Simulation summary

[r2SCAN] Y2PSe (space group R-3m): D_calc = 5.09 g cm⁻³, energy relative to competing phases = -21 meV/atom, cohesive energy Ec = 5.59 eV/atom, density of states at the Fermi level = 0.33 per eV per atom
[r2SCAN] SrPb4Be16Ti4O29 (space group Cm): D_calc = 5.64 g cm⁻³, energy relative to competing phases = 52 meV/atom, cohesive energy Ec = 6.03 eV/atom